Calculated properties

Crystal; Space group; Case; measured; Method; Remark; Result
MnCo2Au; Pmm2; (110) surface, 8.6 Å film; -; DFT (PBE); -; "N(E) within ~0.2 eV of EF 0.845 states/eV per atom; spin polarisation in the vicinity of the Fermi level -65.11 %; highest spin magnetic moment among all atomic sites 3.794 Bohr magnetons"
pyrargyrite Ag₃SbS₃; -; N_{S} defect, 1 of 12 replaced; -; DFT (PBEsol); -; "length of lattice vector a 10.46 Å; cell length c 9.055 Å; average nearest-neighbor distance at the 4-coordinate dopant site 2.103 Å; change in cell volume per atom -3.192 %"
orthorhombic ZrTaWMoAl₁₂; Pmm2; -; -; MACE-MPA-0 (machine-learned potential); -; "polycrystalline shear wave velocity 3.925 km/s; elastic Debye temperature θD 521.7 K"
tetragonal Mg₂CdZnO₄; P4mm; -; -; DFT (PBEsol); -; bulk elastic modulus 156 GPa
orthorhombic ZrTiSi₂; Pmc2₁; -; -; DFT (PBEsol); -; average volume per atom 16.0 A^3/atom
tetragonal FeCo₄Ni₃; P4̄m2; Ni_{Fe}⁰ defect, cell size N_atoms = 32; -; DFT (PBEsol); -; "mean outward NN displacement Δr around the defect -0.004 Å; maximum host-atom displacement 0.017 Å"
(100)-oriented orthorhombic Pb₅S₃Se₂ surface; Imm2; d_slab = 4.3 Å; -; DFT (PBE); -; "mean NN distance 2.755 Å; separation of the film's two opposite outermost atomic planes 2.033 Å; minimum nearest-neighbour distance 2.726 Å"
orthorhombic Al₇GaP₄As₄; Pmm2; Vac_{P}⁰ defect (next to 3 Al and 1 Ga), 32-atom simulation cell, with respect to the elemental phases; -; SevenNet-l3i5+D3(BJ) (machine-learned potential); -; energy of formation 3.60 eV
(110)-oriented tetragonal RuIrCo₃ surface; I4mm; d_slab = 5.5 Å; -; DFT (PBEsol); doubtful; total magnetic moment per atom 0.91 μ_B/atom
triclinic NaLi₃PbO₄; P1̄; -; -; DFT (PBEsol); -; formation enthalpy -1.56 eV/atom
monoclinic CuCrHfSe₄; P2/m; Seᵢ⁰ defect, 28-atom simulation cell, with respect to the elemental phases; -; DFT (PBE); doubtful: it includes the strain energy of another functional's geometry; energy of formation 3.96 eV
hexagonal Hf₅Ga₃; P6₃/mcm; Ge_{Ga} defect, 8.33% Ge substitution; -; DFT (PBEsol); -; N(E) within ~0.4 eV of EF 0.676 states/eV per atom
rhombohedral HfTiCo₂Sb₂; R3m; Vac_{Co}⁰ defect (next to 1 Hf, 4 Sb and 3 Ti), 24-atom simulation cell, with respect to the elemental phases; -; SevenNet-0 (machine-learned potential); -; energy of formation 1.13 eV
B20 PtAl; P213; (001) surface, 7.4 Å film; -; PET-MAD-S 1.6 (machine-learned potential); -; surface energy σ 1.56 J m-2
tetragonal SrCu₂O₂; I4₁/amd; -; a = 5.48 Å (single crystal, X-ray diffraction), density = 5.54 g/cm³ (single crystal, X-ray density, X-ray diffraction); DFT (r2SCAN); -; "length of lattice vector a 5.458 Å; cell length c 9.843 Å; density ρ 5.590 g/cm3; mean NN distance 1.964 Å; mean Sr–neighbor distance (6 nearest neighbors) 2.638 Å"
tetragonal WMoO₆; P4/nmm; F_{O} defect (next to 1 Mo), 1 of 24 replaced; -; DFT (PBEsol); -; "calculated maximum gap around the Fermi energy 0.216 eV; calculated highest occupied to lowest unoccupied eigenvalue gap 0.000 eV"